Computed values

AlFe₂B₂ (P4/mbm, tetragonal) was studied in r2SCAN meta-GGA, where its crystallographic density Dx equals 6.01 g/cm³, its energy above the convex hull of competing phases equals 5 meV atom⁻¹, its cohesive energy of the solid equals 5.37 eV per atom and its density of states at the Fermi energy equals 0.11 per eV per atom.
AgCuAl2S4 (I-4) was studied in r2SCAN+rVV10, where its crystallographic density Dx equals 3.76 g/cm³, its energy above the convex hull of competing phases equals 15 meV atom⁻¹ and its cohesive energy of the solid equals 4.31 eV per atom.
Within r2SCAN meta-GGA, WO₂F (P4/mmm, tetragonal) is found to have a crystallographic density Dx of 6.78 g/cm³, an energy above the convex hull of competing phases of 115 meV atom⁻¹, a cohesive energy of the solid of 5.97 eV per atom and a density of states at the Fermi energy of 0.34 per eV per atom.
Fe₂La₃Sb₆ (Cmme, orthorhombic) was studied in r2SCAN meta-GGA, where its crystallographic density Dx equals 6.93 g/cm³, its energy above the convex hull of competing phases equals 50 meV atom⁻¹, its cohesive energy of the solid equals 4.11 eV per atom and its density of states at the Fermi energy equals 0.31 per eV per atom.
BeGa2O4 (R-3) was studied in r2SCAN+rVV10, where its crystallographic density Dx equals 4.57 g/cm³, its energy above the convex hull of competing phases equals 31 meV atom⁻¹ and its cohesive energy of the solid equals 5.42 eV per atom.
In₈SiAs₇HS₃₁ (P1, triclinic) (spin-restricted) was studied in r2SCAN+rVV10, where its crystallographic density Dx equals 3.37 g/cm³ and its cohesive energy of the solid equals 3.35 eV per atom.
Dy15AsO24 (R3) was studied in HSEsol, where its crystallographic density Dx equals 8.29 g/cm³ and its energy above the convex hull of competing phases equals 44 meV atom⁻¹.
iron orthosilicate (R-3, rhombohedral) was studied in r2SCAN+U, where its crystallographic density Dx equals 3.69 g/cm³ and its energy above the convex hull of competing phases equals 29 meV atom⁻¹. Experimentally, Fe2SiO4 (olivine, Pnma) has a density of 4.39 g/cm³ (298 K).